First-principles data

With PBE+D3, we obtain for a neutral Zn-on-In antisite in InGaZnO4 (space group Imma) (28-atom cell, from the pure elements) (remark: doubtful: it includes the strain energy of another functional's geometry) an energy of formation of 1.43 eV.